Crystal; Symmetry; Case; Functional; Remark; Result
atomic nitrogen on the bare silicon (100) surface with p(2×2) tilted dimers; -; adsorbate density 0.85 nm^-2; r²SCAN+rVV10; -; d_min(N_ads-Si_surf) 1.63 Å
Cu2O(100) with 5.6 bridging OH per nm² (a model of copper's native oxide); -; "reaction O-H* + Ru(tmm)(CO)3 → O-Ru(CO)3(tmm·H)* (Ru(tmm)(CO)3 = tricarbonyl(trimethylenemethane)ruthenium) at a full inhibitor layer of aniline (bound by aniline + OH* → C6H6N* + H2O; 4.2 per nm²), 1.43 nm² cell, gas at 10 Pa"; transition-state theory on r²SCAN+rVV10; "not checked against measurements; from a constrained structure, not a true saddle; the final products' energy is unknown; with estimated vibrations"; "log₁₀ of the net reaction rate per surface site (s⁻¹) at 150 °C, side reactions ignored -42.3; log₁₀ of the net reaction rate per surface site (s⁻¹) at 250 °C, side reactions ignored -34.4; log₁₀ of the net reaction rate per surface site (s⁻¹) at 350 °C, side reactions ignored -29.0"
an O vacancy in amorphous In-Zn oxide (In:Zn = 1:2); -; 156-atom sample no. 7; HSE06 (relaxed in HSE06); "a learned potential made the glass; not checked against measurements; the RPA puts such levels lower in energy; corrected for the glass's own relaxation"; energy separation E_C − E_T for the +2/0 transition between the lowest-energy sites of the two charge states -0.56 eV
loss of H⁺ from [WO3(OH)]⁻ to give [WO4]²⁻ in aqueous solution; -; -; r²SCAN-D4/SMD//B3LYP-D4 with no outer waters and a literature proton hydration energy; "the same calculation in ωB97M-V/SMD missed its lab check; the method's mean absolute error on like measurements is 4.0 log units"; pKa value at 25 °C 9.6
substitutional Ni on Ru sites at the Σ3 (111)[1-10] STGB in CsCl-structured RuAl; -; with 1.62 solute atoms per square nanometre; PBEsol + Landauer transport; "the same calculation in r2SCAN missed its lab check on pure metals' clean boundaries; the solute hardly binds there; the solute's site lies off the boundary plane; may not be converged"; "Δγ_GB (specific resistance change from the clean GB) -0.19 fΩ m²; specific resistance (resistance × area) 1.31 fΩ m²; average reflection probability R 64.5 %; areal Landauer conductance 0.4937 ×10¹⁵ S/m²"
Pca2₁ HfO2 with 12.5% Al on cation sites, compensated by vacancies on 3.12% of O sites; -; (111) film with ε_xx = ε_yy = 0% in the film plane, one quasirandom Hf28Al4O62 supercell, monodomain, index 1 for the long axis, index 3 for the polarization direction relative to fluorite; DFT-PBEsol; "not checked against measurements; a more distorted form of the stress-free polar phase is lower"; effective thin-film piezoelectric coefficient d33,f (substrate-clamped, along the surface normal) -5.66 pm/V
gaseous Zr(NMe2)2(OH); -; name: bis(dimethylamido)(hydroxo)zirconium; ωB97X-D3(BJ); -; "Zr(center)–N(ligand) distance 2.042 Å; d(Zr–O) 1.952 Å; ∠N–Zr–N 122 °; smallest ∠(N–Zr–O) 115 °; widest N–Zr–O angle 123 °"
α-cristobalite SiO2(101) surface with a single-silanol density of 4.9 nm⁻²; -; reaction O-H* + GaMe3 → O-GaMe2* + CH4 (first ligand exchange), in-plane supercell area 1.63 nm²; transition-state theory on ωB97M-V//r²SCAN+rVV10; r2SCAN+rVV10 missed its lab check on barriers; "log10 of the reaction rate per free site in s⁻¹ from the gas at 1 Torr and 100 °C -0.6; log10 of the reaction rate per free site in s⁻¹ from the gas at 1 Torr and 200 °C -0.4; log10 of the reaction rate per free site in s⁻¹ from the gas at 1 Torr and 300 °C -0.2; log10 of the reaction rate per free site in s⁻¹ from the gas at 1 Torr and 400 °C -0.1; log₁₀ of the first-order rate constant for reaction from the adsorbed state, in s⁻¹, at 100 °C 2.3; log₁₀ of the first-order rate constant for reaction from the adsorbed state, in s⁻¹, at 200 °C 4.6"
low-density a-InGaZnO4 (ρ = 5.53 g/cm³); -; "Zn atom (bonded to 4 O; 3.63 Å from the defect) at an O vacancy (charge 0; the missing O was bonded to 3 In and 1 Ga; nearest metals In at 2.2 Å, Ga at 2.2 Å, In at 2.4 Å, In at 2.8 Å and In at 3.0 Å)"; HSE06 on r²SCAN geometries; "such values missed their lab check; a learned potential made the glass"; ⁶⁷Zn quadrupolar coupling constant C_Q 27.0 MHz
reaction Al3Sc(s) + Al(CH3)3(g) → Al4C3(s) + ScH2(s) + 7/2 H2(g); -; -; optB88-vdW//rev-vdW-DF2; this method missed its lab check, putting depositions too far uphill; "E_elec(products) − E_elec(reactants) -0.97 eV; ΔG at 200 °C with each gas at 1 bar -2.43 eV; ΔG at 300 °C with each gas at 1 bar -2.57 eV; ΔG at 400 °C with each gas at 1 bar -2.72 eV"
bare Rh(111); -; "Si atom (in BrSi; bonded to Br, and to 3 Rh of the surface) of reacted SiBr4 (split into BrSi (on Rh) and 3 × Br (on Rh)), coverage 1.01 per nm²"; RPBE ΔSCF on r²SCAN+rVV10 geometries; "not checked against measurements; other products may be lower"; XPS chemical shift of Si 2p3/2 vs. Si bonded to 4 Br in SiBr4(g) (adsorbate-free surface work function added) -4.66 eV
gaseous Mg(OH); -; name: hydroxomagnesium; binary-encounter-Bethe (BEB) theory on Hartree-Fock orbitals with an ωB97M-V threshold; not checked against measurements; "electron-impact TICS at 50 eV 5.01 Å²; electron-impact TICS at 70 eV 5.00 Å²; electron-impact TICS at 100 eV 4.69 Å²; electron-impact TICS at 200 eV 3.60 Å²; electron-impact TICS at 500 eV 2.08 Å²; electron-impact TICS at 1000 eV 1.26 Å²"
gas-phase dissociation Hf(iPr)(OMe)3 → Hf(OMe)3 + iPr; -; -; r²SCAN-D4//ωB97X-D3(BJ); not checked against measurements; ΔE_diss(0 K) 2.68 eV
gaseous SO3; -; name: sulfur trioxide; binary-encounter-Bethe (BEB) theory on Hartree-Fock orbitals with an ωB97M-V threshold; not checked against measurements; "electron-impact TICS at 15 eV 0.0884 Å²; electron-impact TICS at 20 eV 0.733 Å²; electron-impact TICS at 30 eV 2.55 Å²; electron-impact TICS at 50 eV 4.54 Å²; electron-impact TICS at 70 eV 5.36 Å²; electron-impact TICS at 100 eV 5.68 Å²"
CoSi2; #225; Si-site Al, chemical-potential range limited by precipitation of the pure elements or by vacancies forming spontaneously, without other compounds as competing phases; optB86b-vdW on r²SCAN geometries; not checked against measurements; "solution energy of Al under Co-rich conditions, relative to bulk Al -0.57 eV; solution energy of Al under Si-rich conditions, relative to bulk Al 0.10 eV"
Si0.5Ge0.5(100)-(2×1):H (one H per dimer atom); -; etch step H2O2(g) → H2O (near the surface, with no covalent bond to it) + O (on the site's neighbour Si and a further Ge), with the surface's Si-Ge parted (the first reaction of H2O2 near the Si-Si back bond of (*Ge)(*GeH)(*Si)SiH), at a site with one Si that starts bonded to Si at 2.36, Si at 2.36, Si at 2.39 and Ge at 2.41 Å, 1.22 nm² cell; r²SCAN+rVV10; "this method missed its lab check on barriers; another bond may react more easily; one random arrangement of the alloy"; "activation barrier relative to the adsorbed reactants 0.70 eV; barrier height relative to the separated reactants 0.39 eV; E_a,rev 4.63 eV; overall reaction barrier, taken as the greatest climb from any state to one after it 0.70 eV"
H-loss step CNH* → CN* + H* on the ScSi(010) slab (Sc/Si-terminated, bulk cell edges c < a < b); -; -; harmonic transition-state theory on r²SCAN+rVV10//rev-vdW-DF2; "the same calculation in rev-vdW-DF2 missed its lab check on barriers; the program warned about an electronic state"; base-10 logarithm of the per-site reverse rate constant in s⁻¹ at 300 °C and unit coverages -3.0
amorphous In-Ga-Zn-O (In:Ga:Zn = 2:3:1); -; "Ga atom (bonded to 4 O; to 5 O without the defect; 2.44 Å from the defect) at an O vacancy (charge +2; the missing O was bonded to 2 Ga and 1 Zn; nearest metals Zn at 1.6 Å, Ga at 2.4 Å, Ga at 2.7 Å, Zn at 3.5 Å and Ga at 3.5 Å)"; HSE06 on r²SCAN geometries; "such values missed their lab check; a learned potential made the glass"; C_Q (e²qQ/h) of ⁷¹Ga 23.1 MHz
anatase TiO2 with 1 Dy for Ti and 1 interstitial H in 8 formula units; -; lowest arrangement found, stress-free; HSE06 on r²SCAN+rVV10 geometries; "the same calculation in r2SCAN+rVV10 missed its lab check; these methods wrongly put other TiO2 phases below rutile"; energy relative to rutile -77.4 meV per formula unit
C54 TiSi2(001) / 2.6 O atoms per nm² / bcc Mo(110) junction; -; bottom layer first, surface-cell ratio 4:11, at most 2% strain, each crystal's close-packed direction rotated by 13° relative to that of the one below, lattice parameters ordered a < b < c; DFT-r2SCAN; an idealized interface; Bader net charge per nm² of interface, O -4.1 e/nm²
bare Cu(111); -; "reaction HfCl4 → HfCl3* + Cl* at a full inhibitor layer of acetylacetone (enol) (bound by Hacac → C5H7O2* + ½ H2; 2.7 per nm²), 1.48 nm² cell"; r²SCAN+rVV10; the inhibitors move aside, over an unknown barrier; "Bader charge on the reacting Hf atom in the transition state 2.42 e; Bader charge on the reacting Cl atom in the transition state -0.61 e"
reaction ReO3H(g) → ReO2H(g) + O(g); -; -; PBE0-D3(BJ)//ωB97X-D3(BJ); "not checked against measurements; a ground state's spin is unsure"; ΔE_diss(0 K) 6.56 eV
pair of neutral K and Mo atoms in vacuum; -; zero of energy at infinitely separated atoms, lowest electronic state obtained; scalar-relativistic ωB97M-V; not checked against measurements; "interaction energy ΔE_int at 1.2 Å 55.19 eV; interaction energy ΔE_int at 1.3 Å 37.46 eV; interaction energy ΔE_int at 1.4 Å 25.52 eV; interaction energy ΔE_int at 1.5 Å 17.29 eV; interaction energy ΔE_int at 1.6 Å 11.74 eV; interaction energy ΔE_int at 1.8 Å 5.645 eV"
hexagonal CuS; -; r2SCAN lattice parameters and atomic positions; PBEsol + Boltzmann transport with a constant mean free path; not checked against measurements; "transverse ordinary magnetoresistance Δρ/ρ_0 (three-axis mean, B × mean free path = 100 T·nm) 0.74 %; transverse ordinary magnetoresistance Δρ/ρ_0 (three-axis mean, B × mean free path = 1000 T·nm) 27 %; longitudinal Lorentz-force magnetoresistance Δρ/ρ_0 (three-axis mean, B × mean free path = 100 T nm) 0.48 %; longitudinal Lorentz-force magnetoresistance Δρ/ρ_0 (three-axis mean, B × mean free path = 1000 T nm) 5.2 %"
alpha-Al2O3; -; Ru at an interstitial site, at the global minimum of its migration energy profile; DFT-HSE06; "a rival form or path lies close; not checked against measurements"; "relaxation volume ΔV_rel of the +1 charge state, Fermi energy at the valence band edge 16.1 Å³; defect relaxation volume in charge state +1 at E_F = E_CBM 24.3 Å³"
TaN; #187; isolated [2-1-10] nanowire with a diameter of 1.14 nm, made, 28 atoms/cell, cell formula Ta14N14; RPBE on rescaled r²SCAN geometries; -; DOS at E_F 0.309 states/(eV atom)
gas-phase dissociation TaCl5(thf) → TaCl5 + THF; -; thf: tetrahydrofuran; r²SCAN-D4//ωB97X-D3(BJ); not checked against measurements; ΔE_diss(0 K) 1.07 eV
amorphous Al2O3 on amorphous InGa3Zn2O8; -; "O vacancy with added 2 H (charge +2; 0.9 Å into the amorphous InGa3Zn2O8 from the interface; nearest its centre are O at 1.7 Å, H at 1.8 Å and O at 1.8 Å) in a stack"; PBEsol on HSE06 geometries; "atoms' shifts narrowly missed their lab check; one small model of the interface; includes a wider rearrangement of the stack"; "initial-state contribution to the defect-induced O 1s binding-energy shift of an atom 1.7 Å from the defect's center 0.83 eV; initial-state contribution to the defect-induced O 1s binding-energy shift of an atom 1.8 Å from the defect's center -0.01 eV; initial-state contribution to the defect-induced Ga 2p binding-energy shift of an atom 2.0 Å from the defect's center 0.33 eV; initial-state contribution to the defect-induced Ga 2p binding-energy shift of an atom 2.1 Å from the defect's center 0.54 eV; initial-state contribution to the defect-induced O 1s binding-energy shift of an atom 2.7 Å from the defect's center 0.18 eV; initial-state contribution to the defect-induced In 3d binding-energy shift of an atom 2.8 Å from the defect's center 0.40 eV"
gaseous Ru(OH)3; -; name: trihydroxoruthenium; ωB97M-V//ωB97X-D3(BJ); -; energy change on structural relaxation of the cation after vertical ionization -0.29 eV
wurtzite ZnO co-doped with Li (25% of cation sites) and Al (25% of cation sites); -; stress-free, Zn24Li12Al12O48 SQS supercell, one configuration; DFT-PBEsol; the same calculation in HSE06 missed its lab check; calculated band gap (counting any defect levels) 1.15 eV
interstitial H near the interface of ZrO2/SiO2 on Si(001); -; 1.0 Å into the Si from interface 1, the upper (001) face of Si against SiO2, bonded to 2 Si at charge +1, bonded to 1 Zr at charge -1; HISS; "one site in one model; one charge is only metastable; a lower state of another sort isn't counted; its depth differs with its charge; the same calculation in HSE06 missed its lab check"; E(0/-1) − E_V, with E_V of Si -0.78 eV
aqueous Si-Si cleavage reaction between H3PO4 and the Si(SiH3)F2-SiH3 cluster model of silicon; -; 3 extra explicit H2O, [etchant] = 1 M, associative pathway; LC-ωPBE-D3(BJ)/SMD//B3LYP-D4; this method missed its lab check; "complexation free energy at 25 °C (reactant complex minus separated reactants) 21.1 kJ/mol; Gibbs free energy change for forming the intermediate adduct from the separated reactants at 25 °C 29.6 kJ/mol; ΔG(25 °C) for separated reactants → TS2 (2 H transfers accompanying Si–Si cleavage) 103.0 kJ/mol; ΔG_PC relative to isolated reactants (T = 25 °C) -83.8 kJ/mol"